DFT results

Formula  Space group  System  Method  Remark  Result
Y6Co2Zn  Immm  Fe on the Co site (FeCo) (9-fold site), 1 out of 8  DFT-HSE06  -  density of states N(E) averaged over approximately EF ± 0.4 eV 0.758 states/eV per atom; spin polarization near EF -5.28 %; total spin moment ms of the cell 6.845 Bohr magnetons; largest local magnetic moment (spin contribution) 2.801 Bohr magnetons
YRu4P12  Im-3  -  rVV10  -  density of states N(E) averaged over approximately EF ± 0.4 eV 0.203 states/eV per atom
Ag5BiTe6  C2/m  neutral Bi on the Te site (BiTe) (site 2 of 2), 36 atoms/cell  DFT (LDA)  doubtful: the cells may differ in a second way, such as a distortion that only some of them made, so their differences needn't come from the stated change  density of states N(E) averaged over approximately EF ± 0.4 eV 0.474 states/eV per atom
PdF3 (palladium(II,IV) fluoride)  P321  -  vdW-DF-cx  doubtful: it relaxed to a cell whose proportions differ from the given one's by over 8%  density of states N(E) averaged over approximately EF ± 0.4 eV 0.509 states/eV per atom
Ca6CuPd2Au3  Cmmm  -  SCAN  -  density of states N(E) averaged over approximately EF ± 0.4 eV 0.488 states/eV per atom
Ca2Pd4InSn  P-3m1  -  DFT-r2SCAN  -  density of states N(E) averaged over approximately EF ± 0.4 eV 0.438 states/eV per atom
Sr2CoO2Cl2  I4/mmm  Al substituting for Co, 1 in 5  DFT-HSE06  doubtful: the run may have ended in a false, metastable or unconverged electronic or spin state  density of states N(E) averaged over approximately EF ± 0.4 eV 0.060 states/eV per atom
Ca3Zn2Ga9  C2/m  In on the Ga site (InGa) (12-fold site), 1 out of 18  SCAN+rVV10  -  density of states N(E) averaged over approximately EF ± 0.4 eV 0.317 states/eV per atom
Sr2ZnAl3  Cm  Ca on the Sr site (CaSr) (site 2 of 2), 1 out of 8  WC  -  density of states N(E) averaged over approximately EF ± 0.4 eV 0.445 states/eV per atom
YbRh6P4  P3  S on the P site (SP) (9-fold site), 1 out of 12  BEEF-vdW  -  density of states N(E) averaged over approximately EF ± 0.4 eV 0.460 states/eV per atom
NbMo3S2Se6  P-6m2  I on the Se site (ISe) (site 3 of 3), 1 out of 18  DFT-r2SCAN  -  density of states N(E) averaged over approximately EF ± 0.4 eV 0.339 states/eV per atom
W3As5Br  C2/m  short dopant–dopant distance  vdW-DF3-opt1  -  density of states N(E) averaged over approximately EF ± 0.4 eV 0.449 states/eV per atom
L12 TiAl3  Pm-3m  Ni substituting for Ti, 11.1% Ni  rMS-RPBEl  -  density of states N(E) averaged over approximately EF ± 0.4 eV 0.460 states/eV per atom
CaFe4Al8  C2/m  neutral N at an interstitial site (N_{i}), 26 atoms/cell  DFT-PBEsol  -  density of states N(E) averaged over approximately EF ± 0.4 eV 0.575 states/eV per atom; spin polarization near EF -17.49 %; total spin moment ms of the cell 9.696 Bohr magnetons; largest local magnetic moment (spin contribution) 1.387 Bohr magnetons
Nb2F5  Im-3m  neutral F vacancy (VF) (site 2 of 2), 42 atoms/cell  DFT-HSE06  doubtful: the average over energy may be far from the value at the Fermi level itself, and can even change the other way  density of states N(E) averaged over approximately EF ± 0.4 eV 0.098 states/eV per atom
TiNb2N3  P-6m2  neutral Nb vacancy (VNb) (site 3 of 3), 48 atoms/cell  DFT-PBEsol  -  density of states N(E) averaged over approximately EF ± 0.4 eV 0.363 states/eV per atom
YAu2Si2  I4/mmm  Sb on the Si site (SbSi), 1 out of 10  DFT-PBEsol  -  density of states N(E) averaged over approximately EF ± 0.4 eV 0.236 states/eV per atom
La6NiSn2  P31m  neutral Sn vacancy, 27-atom cell  DFT (LDA)  doubtful: the cells may differ in a second way, such as a distortion that only some of them made, so their differences needn't come from the stated change  density of states N(E) averaged over approximately EF ± 0.4 eV 1.233 states/eV per atom
Fe5B2Si  I4/mcm  -  r²SCAN+rVV10  -  density of states N(E) averaged over approximately EF ± 0.4 eV 0.534 states/eV per atom; spin polarization near EF -41.75 %; largest local magnetic moment (spin contribution) 2.609 Bohr magnetons
NiAu7  Fm-3m  Pd substituting for Au (next to 10 Au and 2 Ni), 1 in 28  DFT-PBEsol  doubtful  density of states N(E) averaged over approximately EF ± 0.4 eV 0.525 states/eV per atom
TaMo3Se8  P-6m2  -  GFN1-xTB (tight binding)  doubtful: it relaxed to a cell whose proportions differ from the given one's by over 8%  density of states N(E) averaged over approximately EF ± 0.4 eV 0.360 states/eV per atom
IrInO4  P2/c  neutral Ir vacancy, 24-atom cell  vdW-DF2  -  density of states N(E) averaged over approximately EF ± 0.4 eV 0.690 states/eV per atom
Ta6Nb6Pd3Pt  R3  -  DFT-PBEsol  -  density of states N(E) averaged over approximately EF ± 0.4 eV 1.034 states/eV per atom; Ta3Nb3Pt2–Ta3Nb3Pd2 mixing energy (R32 endmembers as reference) -0.210 meV atom⁻¹
Cu3AsS4  P-43m  -  SCAN  -  density of states N(E) averaged over approximately EF ± 0.4 eV 0.348 states/eV per atom